First-principles data

crystal & system & method & remark & C 1s binding energy (referenced to the vacuum level of the adsorbate-free surface, calibrated to one measured line) [eV] \\
\hline
amorphous Al$_2$O$_3$ with a surface OH density of 7.2 nm⁻² & C atom (bonded to 4 C) of intact adsorbed tBuCOOH, at a coverage of 0.90/nm² & r2SCAN ΔSCF on r2SCAN+rVV10 geometries & one small patch, and a learned potential made the glass; the surface is metastable, as it has a lower form & 291.30 \\
β-Si$_3$N$_4$ (0001) with surface densities of 6.0 nm⁻² for NH$_2$ and 6.0 nm⁻² for NH & C atom (in C2H7AlN; bonded to 2 H, C and Al) of the adsorbed product of the step N-AlEt2* + NH3 → N-AlEt(NH2)* + C2H6 (earlier: AlEt3 monomer binds at N-H and loses Et as C2H6), at a coverage of 0.67/nm² & HSE06 ΔSCF on r2SCAN+rVV10 geometries & its lab check passed, but had no case like this; the product may have lower forms & 287.46 \\
α-cristobalite SiO2(101) with 4.9 single silanols per nm² & C atom (in C8H13HfO; bonded to H, 2 C and Hf; one of 4 alike) of the adsorbed product of the step O-H* + Hf(MeCp)2Me(OMe) → O-Hf(MeCp)Me(OMe)* + MeCpH, coverage 0.61 per nm² & r2SCAN ΔSCF on r2SCAN+rVV10 geometries & its lab check passed, but had no case like this; the product may have lower forms & 290.05 \\
amorphous HfO$_2$ with a surface OH density of 6.7 nm⁻² & C atom (bonded to 2 H and 2 C; one of 2 alike) of intact adsorbed butanal, at a coverage of 0.84/nm² & HSE06 ΔSCF on r2SCAN+rVV10 geometries & its lab check passed, but had no case like this; one small patch, and a learned potential made the glass; a bond of the surface opens & 289.46 \\